DFT results

formula, symmetry, theory, theoretical band gap [eV]
IrZn15, P-6m2, DFT (r2SCAN), 0.00